| Crystal | Symmetry | System | Functional | Specific surface energy [J/m^2] |
|---|---|---|---|---|
| trigonal Ga<sub>3</sub>P<sub>2</sub>Sb (11-20) surface | P3m1 | 4.0 Å thick | PET-OMAD-S (machine-learned potential) | 0.54 |
| chalcopyrite Ga<sub>0.5</sub>Al<sub>0.5</sub>P (110) surface | - | 7.7 Å thick | r2SCAN+D3(BJ) | 1.12 |